First-principles data

GGA-PBEsol run on MgLaGa [P31m], point defect Vac_La^0, 27-atom cell, from the pure elements finished: E_form = 3.0 eV